Compound  Symmetry  Functional  Formation energy from the elements [eV/atom]  experimental value
Ta5Mo  C2/m  DFT (r2SCAN)  -0.1  -
PdPtF6  P21/c  DFT (r2SCAN)  -1.5  -
TlPu(AsO4)2  C2/m  DFT (r2SCAN)  -1.7  -
dicesium chromate (Cs2CrO4)  Pnma  DFT (r2SCAN)  -2.2  formation enthalpy = -341.57 kcal/mol (298 K)
HfTiSnO6  P42nm  DFT (r2SCAN)  -2.9  -
Na3La3PaS8  R-3m  r2SCAN+rVV10  -2.1  -
Ca8Pt2Ge  Cm  DFT (r2SCAN)  -0.6  -
Sc3ZrAl4  Pmma  DFT (r2SCAN)  -0.5  -